Computed values

r2SCAN+rVV10 predicts that Ruddlesden–Popper Ba₃Hf₂S₇ in I4/mmm has a bulk modulus B of 70 GPa.